Simulation summary

θ-Al2O3 in C2/m, Mg_Al defect, charge 0, spin 1/2, on the Al site with 6 O at a mean 1.93 Å, about C1 symmetry, nucleus: O with 3 Al at 1.77 to 1.87 Å, 2.64 Å from the atom with the most spin by PBEsol on HSE06 geometries (remark: HSE06, which gave the structure, may spread the hole too far) -> isotropic part of the ¹⁷O hyperfine tensor -6.07 MHz, A_dip(¹⁷O) (A∥ = A_iso + 2A_dip) -10.2 MHz, nuclear quadrupole coupling constant of ¹⁷O 3.07 MHz, Voronoi atomic spin population ρ 0.063 electrons